DFT results

With r2SCAN+U, we obtain for Tl₃Co₂PaO₆ (space group C2/m, no. 12) a ΔE to next VB (same spin) of 0.00 eV.

With r2SCAN+U, we obtain for Li₃NiIn₂O₆ (space group C2/m, no. 12) a ΔE to next VB (same spin) of 0.72 eV.

Calculations on CsCu₃Zn₂V₂O₁₀Cl (space group C2, no. 5) with r2SCAN yield a ΔE to next VB (same spin) of 0.01 eV.

With r2SCAN, we obtain for PbAmF₇ (space group P2₁, no. 4) a ΔE to next VB (same spin) of 0.00 eV.

Calculations on patronite vanadium tetrasulfide (space group C2/c, no. 15) with r2SCAN+rVV10 yield a ΔE to next VB (same spin) of 0.00 eV.

Calculations on Ag₃O₂(CO₃)₂ (space group P2₁/c, no. 14) with r2SCAN yield a ΔE to next VB (same spin) of 0.00 eV.

With r2SCAN+rVV10, we obtain for TlZn₂NpBr₈ (space group R3̄, no. 148) a ΔE to next VB (same spin) of 0.08 eV and an absolute energy difference between the majority- and minority-spin VBMs of 0.95 eV.

With r2SCAN+U, we obtain for Ca₃CoNb₂O₉ (space group P2₁/c, no. 14) a ΔE to next VB (same spin) of 0.00 eV.

With r2SCAN+U+rVV10, we obtain for Fr₃MnO₄ (space group Imm2, no. 44) a ΔE to next VB (same spin) of 0.01 eV.

With r2SCAN+U, we obtain for Ra₂YV₃O₈ (space group Cmmm, no. 65) a ΔE to next VB (same spin) of 0.00 eV.

Calculations on Sr₂YMnO₅ (space group Cmc2₁, no. 36) with r2SCAN+U yield a ΔE to next VB (same spin) of 0.00 eV.

Calculations on Ba2YMnS5 (space group Cmc21) with r2SCAN+rVV10 yield a ΔE to next VB (same spin) of 0.00 eV.